Simulation summary

With AM05+SOC, we obtain for MoWRh6 (P-6m2, No. 187) (remark: doubtful: it includes the strain energy of another functional's geometry) an energy of mixing from WRh3 and MoRh3 in the P63/mmc structure of -0.394 meV/atom.